When HfZr2B6 (P6/mmm) is calculated with r²SCAN, the superconducting temperature at other mu star (0.10) is 0.00 K and the superconducting temperature at other mu star (0.16) is 0.00 K. When SrPt2 (Fd-3m) is calculated with r²SCAN, the superconducting temperature at other mu star (0.10) is 1.9 K and the superconducting temperature at other mu star (0.16) is 0.67 K. When MoSi2-type Ti2Pd (I4/mmm) is calculated with r²SCAN, the superconducting temperature at other mu star (0.10) is 0.00 K and the superconducting temperature at other mu star (0.16) is 0.00 K. When Lu2Cu2In (P4/mbm) is calculated with r²SCAN, the superconducting temperature at other mu star (0.10) is 0.83 K and the superconducting temperature at other mu star (0.16) is 0.18 K. We ran r²SCAN on Sc3Ru2Pd (P4/mmm) and found that its superconducting temperature at other mu star (0.10) is 0.00 K and its superconducting temperature at other mu star (0.16) is 0.00 K. We ran PBEsol with spin–orbit coupling on Ag3Sn (Imm2) and found that its superconducting temperature at other mu star (0.10) is 0.00 K and its superconducting temperature at other mu star (0.16) is 0.00 K. We ran PBEsol with spin–orbit coupling on Sc2PtAuGe2 (P3m1) and found that its superconducting temperature at other mu star (0.10) is 0.00 K and its superconducting temperature at other mu star (0.16) is 0.00 K. We ran r²SCAN on Nb (Im-3m) and found that its superconducting temperature at other mu star (0.10) is 19 K and its superconducting temperature at other mu star (0.16) is 14 K. When B2 NiGa is calculated with r²SCAN, the superconducting temperature at other mu star (0.10) is 1.4 K and the superconducting temperature at other mu star (0.16) is 0.37 K. When SrLaAgSi3 (Fmmm) is calculated with r²SCAN, the superconducting temperature at other mu star (0.10) is 3.5 K and the superconducting temperature at other mu star (0.16) is 1.4 K. When ScCu2Si2 (I4/mmm) is calculated with r²SCAN, the superconducting temperature at other mu star (0.10) is 0.00 K and the superconducting temperature at other mu star (0.16) is 0.00 K. We ran r²SCAN on RuPdP (F-43m) and found that its superconducting temperature at other mu star (0.10) is 0.00 K and its superconducting temperature at other mu star (0.16) is 0.00 K. We ran r²SCAN on Nb3Te4 (P63/m) and found that its superconducting temperature at other mu star (0.10) is 5.2 K and its superconducting temperature at other mu star (0.16) is 2.9 K. We ran PBEsol with spin–orbit coupling on HfI3 (P63/mcm) and found that its superconducting temperature at other mu star (0.10) is 0.46 K and its superconducting temperature at other mu star (0.16) is 0.00 K. We ran r²SCAN on Zr5C3N2 (R-3m) and found that its superconducting temperature at other mu star (0.10) is 1.5 K and its superconducting temperature at other mu star (0.16) is 0.18 K. When rocksalt ScSb (Fm-3m) is calculated with PBEsol with spin–orbit coupling, the superconducting temperature at other mu star (0.10) is 0.00 K and the superconducting temperature at other mu star (0.16) is 0.00 K. When YIrSi3 (I4mm) is calculated with PBEsol with spin–orbit coupling, the superconducting temperature at other mu star (0.10) is 0.57 K and the superconducting temperature at other mu star (0.16) is 0.00 K. We ran r²SCAN on Zr8RhPd3 (P4/mmm) and found that its superconducting temperature at other mu star (0.10) is 1.5 K and its superconducting temperature at other mu star (0.16) is 0.46 K. When In3SbTe2 (Immm) is calculated with r²SCAN, the superconducting temperature at other mu star (0.10) is 0.69 K and the superconducting temperature at other mu star (0.16) is 0.13 K. When LaAuAl3 (I4mm) is calculated with PBEsol with spin–orbit coupling, the superconducting temperature at other mu star (0.10) is 0.00 K and the superconducting temperature at other mu star (0.16) is 0.00 K. We ran r²SCAN on MoAl5 (P6322) and found that its superconducting temperature at other mu star (0.10) is 0.00 K and its superconducting temperature at other mu star (0.16) is 0.00 K. When Mg3PtAu2 (P4/mmm) is calculated with r²SCAN, the superconducting temperature at other mu star (0.10) is 0.00 K and the superconducting temperature at other mu star (0.16) is 0.00 K. We ran r²SCAN on V3B2 (P4/mbm) and found that its superconducting temperature at other mu star (0.10) is 0.00 K and its superconducting temperature at other mu star (0.16) is 0.00 K. When Pd5SnP (P4/mmm) is calculated with PBEsol with spin–orbit coupling, the superconducting temperature at other mu star (0.10) is 0.11 K and the superconducting temperature at other mu star (0.16) is 0.00 K.